| crystal | symmetry | case | theory | ⟨d_NN⟩ [angstrom] | shortest center-to-vertex distance in the As coordination polyhedron [angstrom] | longest As bond length in the first coordination shell [angstrom] |
|---|---|---|---|---|---|---|
| chalcopyrite CdGeAs₂ | I-42d | +1.5% biaxial strain in (001), no Poisson relaxation | r2SCAN | 2.522 | 2.469 | 2.681 |